Calculated properties

As measured, Al2O3 (phase not stated) has a mean surface energy of 0.905 J/m² (polycrystal). According to PBE+D3(BJ), theta-aluminium oxide(100) (5.7 Å film) (remark: doubtful: it includes the strain energy of another functional's geometry) has a surface energy per unit area of 0.9 J/m2. At the PBE+D3(BJ) level, a two-dimensional crystal of Bi2Sb2SeTe5 in Cm, No. 8 (2 layers) (remark: doubtful) shows an electron affinity of 4.5 eV. At the RPBE level, the (111) surface of YSn3 in Pm-3m (8.0 Å film) (remark: doubtful) shows a density of states within about 0.2 eV of the Fermi energy of 0.351 states/eV per atom. At the DFT-r2SCAN level, a neutral native Ti interstitial in Ba2TiTaO6 in P4/mmm, No. 123 (30-atom cell) shows a density of states within about 0.4 eV of the Fermi energy of 0.280 states/eV per atom. At the DFT-r2SCAN level, the (10-10) surface of ZnO (zinc(II) oxide) (11.2 Å film) shows a mean distance to the closest neighbouring atom of 1.923 angstrom, a separation of the film's two opposite outermost atomic planes of 9.372 angstrom and a shortest nearest-neighbor distance of 1.851 angstrom. At the DFT-PBEsol level, Al replacing Si in β-trisilicon tetranitride (1 in 12) shows a unit-cell parameter a of 7.672 angstrom, a c of 2.923 angstrom, an average bond length at the dopant site (4 nearest neighbors) of 1.833 angstrom and a volumetric strain based on volume per atom of 1.614 %. According to DFT-PBEsol, N replacing C (site 3 of 3) in Sn5SiC6 in P31m, No. 157 (1 in 18) has a substitutional energy of -0.4 eV. According to DFT-PBEsol, P substituting for Ge in SiGe in R-3m (under -1% of biaxial strain in the (0001) plane ({111} on the underlying cubic axes), 1 in 14) has a substitutional energy of 0.2 eV. According to DFT-PBE, N substituting for O (site 5 of 5) in SiO2 in C2 (6.25% N) has a net spin magnetisation per cell of 1 Bohr magnetons and a max. atomic spin moment m_s of 0.283 Bohr magnetons. According to DFT-PBEsol, RhCu in P-6m2, No. 187 (remark: doubtful) has a total magnetic moment per atom of 0.2 μB per atom. At the DFT-PBE level, CsRbPt3S4(110) in Fmm2, No. 42 (8.3 Å film) shows a work function of 4.2 eV. According to DFT-PBEsol, InAlAsSb(11-20) in P3m1, No. 156 (13.0 Å film) has an electron affinity of 4.2 eV.